unsupported (001) nanosheet comprising 6 cationic layers of t-ZrO₂ (P42/nmc), orientation given for a 3.6 × 3.6 × 5.2 Å bulk cell, each surface carrying 1 adsorbed H₂O per 26 Å²
functional: HSE06 on r²SCAN+rVV10 geometries
remark: the same calculation in r2SCAN+rVV10 missed its lab check; the film left that phase as it relaxed, and what it became depends on the search
adsorption energy per H₂O relative to the bare film (negative if favorable): -1.660 eV